Simulation summary

r2SCAN on HSE06 geometries predicts that Nb on Hf's site next to Sr on Hf's site in monoclinic HfO2 in P21/c (charge 0, spin 1/2, about C1 symmetry, nucleus: Hf with 7 O at 2.03 to 2.22 Å, 3.08 Å from the atom with the most spin) (remark: this charge is never the stable one; the isotropic part lacks core polarization) has an A_iso(¹⁷⁷Hf) of -7.52 MHz and an axial part (A∥ − A_iso)/2 of the ¹⁷⁷Hf hyperfine tensor of -0.37 MHz.